First-principles data

With PBEsol, we obtain for the (100) In₅Nb₂ surface (P4/mbm, tetragonal) (film thickness 5.0 Å) an electron work function of 4.46 eV.